First-principles data

## TiFe3Al2 (P4/mmm), (101)-oriented surface, slab thickness = 10.9 Å
DFT-PBEsol results
remark: doubtful
density of electronic states g(E) within roughly 0.2 eV on either side of the Fermi level: 0.805 states/eV per atom
near-EF spin polarization: 5.52 %
highest spin moment of any atom: 2.405 μB

## SrTl, slab model of the (110) surface, around 8 angstroms thick, outermost strontium swapped out for magnesium
WC results
remark: doubtful
density of electronic states g(E) within roughly 0.2 eV on either side of the Fermi level: 0.711 states/eV per atom